Computed values

Q: What does r2SCAN on HSE06 geometries give for the magnesium-nitrogen pair (MgTi–NO) in anatase (titania) (charge 0, spin 1/2, about Cs symmetry, nucleus: Ti with 6 O at 1.90 to 1.97 Å, 4.5 Å from the atom with the most spin, mean of 2 alike) (remark: in a test radical the isotropic part was over 25% off the all-electron value)?
A: The isotropic HFCC of titanium-47 is -0.67 MHz and the axial component of the ⁴⁷Ti hyperfine tensor, (A∥ − a_iso)/2 is -0.11 MHz.